monoclinic zirconia, Al_Zr-Si_Zr, q = 0, S = 1/2, approximately C1 symmetry by DFT-HSE06 (remark: a lower, rearranged state exists) -> total net spin on aluminum atoms 0.00 electrons, total net spin on oxygen atoms 1.03 electrons, total net spin on silicon atoms -0.01 electrons, total net spin on zirconium atoms -0.02 electrons